PET-OMAD-S (machine-learned potential) gives AsIn3NP [P3m1] an atomic volume of 22.8 Å3/atom.

DFT (PBEsol) predicts that VNbO4 [Cmmm] has a DOS within ~0.2 eV of E_F of 0.565 states/eV per atom, a spin polarisation in the vicinity of the Fermi level of 82.54 %, a largest single-site spin moment (m_max) of 1.482 Bohr magnetons and an energy per atom referenced to the Pc structure of 17.35 meV/atom.

mBJ gives WMoSTe3 [P3m1] (+2% uniaxial strain along [11-20]) a calculated energy band gap of 0.47 eV.

GLLB-SC gives BeMgSe2 [P63mc] a calculated energy band gap of 4.55 eV.

TPSS gives BC2Ta [P3m1] a calculated energy band gap of 0.00 eV.

DFT (LDA) predicts that PtS5SeSn2 [Cm] (remark: doubtful: it includes the strain energy of another functional's geometry) has a formation energy per atom of -0.51 eV/atom.

PBE+D3(BJ) gives Bi2O2Se [I4/mmm] (-1.6% uniaxial deformation along [001]) a strain energy of 1.758 meV/atom and a σ_uniaxial (tensile > 0) of -1.750 GPa.

DFT (PBE) gives CoMo2Ni [Pmmm] (remark: doubtful) an average Fermi velocity of 3.197 10⁵ m/s.

vdW-DF predicts that LiO2Ti [P4/mmm] has an elastic tensor component C13 of 71.01 GPa, an elastic tensor component C33 of 525.7 GPa, an elastic tensor component C44 of 129.3 GPa, a Poisson's ratio (Hill) of 0.233, a longitudinal sound velocity v_l (polycrystalline) of 9.036 km/s and a polycrystalline transverse sound velocity of 5.331 km/s.

HSE06@PBE predicts that GeO8Si2Sn [P2/m] (+3% uniaxial deformation along [010]) has a calculated energy band gap of 3.79 eV.

PET-MAD-S 1.6 (machine-learned potential) gives Ge2O6Ti [C2] (-3% uniaxial deformation along [001]) a strain energy of 2.300 meV/atom and a σ_uniaxial (tensile > 0) of -1.643 GPa.

DFT (PBEsol) predicts that P2TiV [Imm2] (remark: doubtful: the smearing may have much effect on the result) has a DOS within ~0.2 eV of E_F of 0.945 states/eV per atom, an average Fermi velocity of 1.775 10⁵ m/s and a largest single-site spin moment (m_max) of 0.000 Bohr magnetons.

DFT (PBEsol) predicts that an isolated sheet of MoReS4 has a DOS within ~0.2 eV of E_F of 0.491 states/eV per atom.

PET-OMat-S (machine-learned potential) gives zinc-blende CSi an energy per atom referenced to the P63mc structure of -3.92 meV/atom.

DFT (r2SCAN) gives Al2BaO12Pb3Ta2 [I4mm] (remark: doubtful) a direction-averaged hole mass m_h (harmonic mean) of 0.932 m0.

DFT (PBEsol) gives C3GePb4 [Cm] a DOS within ~0.2 eV of E_F of 0.342 states/eV per atom.